Simulation summary

## Rb2NaAl6F21 (C2), F vacancy, on the 4c site with fractional coordinates (0.14, 0.72, 0.12)
r2SCAN with HSE06 band edges results
remark: By its imaginary polar vibration the perfect crystal would distort at 0 K, and these numbers are for the undistorted form
zero-phonon line for hole capture in charge state 0: 7.28 eV
structural relaxation energy after a defect of charge 0 captures a hole: 2.45 eV
average phonon energy for hole capture in charge state 0: 55 meV
lower bound on the Huang–Rhys factor S for hole capture in charge state 0: 44.7
classical activation energy for non-radiative capture of a hole by the defect with charge 0: 2.38 eV
emission peak energy for radiative hole capture in charge state 0: 4.83 eV

## AgAl3As2Te2 (P-4m2), O dopant on an As site
r2SCAN+rVV10 with HSE06 band edges results
transition level (+/−) above Ev: 0.49 eV
transition level (+/−) below Ec: 1.04 eV

## AgCd2AlTe4 (I-42m), Cr dopant on an Al site
r2SCAN+rVV10 with HSE06 band edges results
emission linewidth at 300 K for hole capture by the -1 charge state: 0.22 eV

## β-gallium sesquioxide, Fe dopant on a Ga site neighboring a Ca dopant on a Ga site
PBE0 results
donor level (+/0) above Ev: 0.99 eV
acceptor level (0/−) above Ev: 1.66 eV